DFT results

Task: estimate the DFT-r2SCAN result for Ir substituting for Cd in wurtzite CdTe [P63mc] (1 in 18).
Answer: cell parameter a 4.611 Å, cell length c 7.567 Å, mean distance between the dopant and its 4 nearest neighbours 2.643 Å and relative change in mean atomic volume -1.274 %

Task: estimate the DFT-r2SCAN result for vanadium substituting for Sn in Ga2MgN4Sn [I-42m] (1/4 substitution).
Answer: cell parameter a 4.625 Å, cell length c 9.262 Å, mean distance between the dopant and its 4 nearest neighbours 1.899 Å and relative change in mean atomic volume -1.740 %